IrPtB (P-3m1) by r2SCAN+D4 => magnetization M 0.0 μ_B/atom